DFT results

formula  system  method  remark  result
defect complex V_O + 2 H near the heterointerface of an amorphous Al₂O₃ film on amorphous InGaZnO₄  within non-crystalline InGaZnO₄, 1.6 Å from interface no. 2  TASK  one site in one model; a metastable level in HSE06; the passivant doesn't stay bonded at the defect; the same calculation in HSE06 missed its lab check  (+1/0) charge transition level above the a-InGaZnO₄ VBM 1.35 eV
oxygen vacancy (V_O) close to the interface between amorphous SiO₂ and amorphous InGaZnO₄  0.7 Å from interface 2 in a-InGaZnO₄, coordinated by 1 In, 1 Si and 1 Zn  TASK  one site in one model; one charge is only metastable; the glass itself may hold the carrier; a lower structure may be missing; the same calculation in HSE06 missed its lab check  (+2/+1) charge transition level above the a-InGaZnO₄ VBM 2.81 eV; (+2/0) charge transition level above the a-InGaZnO₄ VBM 2.49 eV
O_i point defect near the interface of a-HfO₂ on a-InGaZnO₄  0.5 Å into the amorphous HfO2 from interface 1, bonded to 1 O + 1 Zn at charge +2, bonded to 1 Hf + 1 In + 1 Zn at charge -2  HISS  one site in one model; a metastable level in HSE06; includes a wider rearrangement of the stack; the defect moves or rebonds away from this site; not converged with the cell's size; its depth differs with its charge; the same calculation in HSE06 missed its lab check  (-1/-2) charge transition level above the a-InGaZnO₄ VBM 1.61 eV